When atomic H adsorbed on Ru(0001) precovered with 1.3 chd per nm² (1.59 nm² cell, chd: 1,3-cyclohexadiene) is calculated with rev-vdW-DF2 (remark: this method missed its lab check on clean surfaces; the search may have missed a lower arrangement of the layer), the formation energy (against H2(g)) is -0.60 eV.